Calculated properties

Q: What does BLYP give for a (0001) slab of GaAlO$_{3}$ (about 9 Å thick, with Sc for the outermost Ga)?
A: The conduction band minimum below the vacuum level is 1.3 eV.

Task: estimate the DFT-PBE result for a (010) slab of BiSb$_{3}$Se$_{2}$Te$_{4}$ (space group No. 8) (6.3 Å film).
Answer: conduction band minimum below the vacuum level 4.2 eV

Task: estimate the hybrid DFT (HSE06) result for a free-standing 2D crystal of chromium(III) chloride (space group No. 12) (2 layers).
Answer: conduction band minimum below the vacuum level 4.5 eV

Q: What does DFT-PBEsol give for a free-standing 2D crystal of Sb$_{2}$SeTe$_{2}$ (under +0.75% of biaxial strain in its plane) (remark: doubtful)?
A: The conduction band minimum below the vacuum level is 4.8 eV.

Q: What does DFT-PBE give for a (11-20) slab of ScTaPd$_{2}$Sn$_{2}$ (space group No. 160) (4.5 Å film)?
A: The conduction band minimum below the vacuum level is 3.9 eV.

Task: estimate the DFT-PBEsol result for a (110) slab of zincblende SiGe (space group No. 216) (7.8 Å film, hydrogen-capped).
Answer: conduction band minimum below the vacuum level 3.4 eV

Task: estimate the PBE+D3(BJ) result for a (100) slab of Cs$_{3}$BrI$_{2}$ (space group No. 65) (12.6 Å film).
Answer: conduction band minimum below the vacuum level 0.9 eV

Q: What does HSE06@PBE give for the (11-20) surface of anti-CdCl2-type Cs2O (space group R-3m) (4.1 Å film)?
A: The conduction band minimum below the vacuum level is 1.1 eV.
In experiments on Cs2O (R-3m), the electron affinity is 0.6 eV (approximate).